Calculations on Ni(Al) in alpha-aluminum(III) oxide (charge 0, spin 1/2, about C1 symmetry, nucleus: Ni with 6 O at 1.87 to 2.01 Å, part of the defect and with the most spin) with HSE06 hybrid DFT (remark: transition-metal guests' couplings missed their lab check; much of the isotropic part may be the PAW potential's error; the orbital term is left out, and may be large) yield an isotropic ⁶¹Ni hyperfine coupling a of 76.3 MHz. Calculations on Ni(La) in hexagonal lanthanum sesquioxide (charge 0, spin 3/2, about C3v symmetry, nucleus: Ni with 4 O at 1.86 to 1.94 Å, part of the defect and with the most spin) with HSE06 hybrid DFT (remark: transition-metal guests' couplings missed their lab check; much of the isotropic part may be the PAW potential's error; the orbital term is left out, and may be large) yield an isotropic ⁶¹Ni hyperfine coupling a of 56.6 MHz.